formula & symmetry & functional & result \\
\hline
monoclinic Er2CeRb3S6 & C2/m & r2SCAN+rVV10 & distance between the nearest erbium and sulfur atoms 2.74 angstrom; distance between the nearest cerium and sulfur atoms 2.85 angstrom; distance between the nearest rubidium and sulfur atoms 3.25 angstrom \\
Pt3Cu6Au & P21/m & DFT (r2SCAN) & distance between the nearest platinum and copper atoms 2.55 angstrom; first-neighbor distance r(Cu–Cu) 2.57 angstrom; distance between the nearest copper and gold atoms 2.60 angstrom \\
rhombohedral ordered Mg0.75Cd0.25I2 & R-3m & r2SCAN+rVV10 & distance between the nearest magnesium and iodine atoms 2.93 angstrom; distance between the nearest cadmium and iodine atoms 2.98 angstrom \\
tetragonal ordered Hf1.5Ti0.5Zn & P4mm & DFT (r2SCAN) & distance between the nearest titanium and zinc atoms 2.74 angstrom; distance between the nearest hafnium and zinc atoms 2.88 angstrom \\
orthorhombic Pt6MnTi5 & Immm & DFT (r2SCAN) & distance between the nearest titanium and platinum atoms 2.76 angstrom; distance between the nearest manganese and platinum atoms 2.77 angstrom \\
orthorhombic Hf2MnCaN4 & Cmcm & DFT (r2SCAN) & distance between the nearest manganese and nitrogen atoms 1.96 angstrom; distance between the nearest hafnium and nitrogen atoms 2.10 angstrom; distance between the nearest calcium and nitrogen atoms 2.42 angstrom \\
PbZrSiO5 & C2/c & DFT (r2SCAN) & distance between the nearest silicon and oxygen atoms 1.64 angstrom; distance between the nearest zirconium and oxygen atoms 2.01 angstrom; distance between the nearest lead and oxygen atoms 2.31 angstrom \\
NaSrLaH6 & P3 & DFT (r2SCAN) & distance between the nearest sodium and hydrogen atoms 2.35 angstrom; distance between the nearest lanthanum and hydrogen atoms 2.38 angstrom; distance between the nearest strontium and hydrogen atoms 2.49 angstrom \\